optPBE-vdW gives Ge substituting for B in SrGa2B2O7 in R32 (1 in 8) a M_tot per cell of 1 Bohr magnetons and a highest spin moment of any atom of 0.311 Bohr magnetons.
DFT (PBEsol) gives Ta2NbV2N5 in P3m1 a near-Fermi-level density of states (DOS, window half-width ≈ 0.4 eV) of 0.163 states/eV per atom.
r2SCAN+SOC gives a neutral titanium self-interstitial (Ti_i) in TiNb2WC2 in Pm (periodic cell with 24 atoms) a near-Fermi-level density of states (DOS, window half-width ≈ 0.4 eV) of 0.449 states/eV per atom.
DFT (PBEsol) gives indium incorporated on the cadmium sublattice (In_Cd) (site 2 of 2) in Be2Cd2Zn3S7 in Cm (1-in-6 replacement) (remark: doubtful: the moment doesn't fit the electron count, so bands are partly filled on this k-mesh) a M_tot per cell of 0.889 Bohr magnetons and a highest spin moment of any atom of 0.200 Bohr magnetons.